- Li<sub>2</sub>TcF<sub>6</sub> (P4<sub>2</sub>/mnm): HSE theoretical smallest direct band-gap energy E<sub>g</sub>,dir 4.37 eV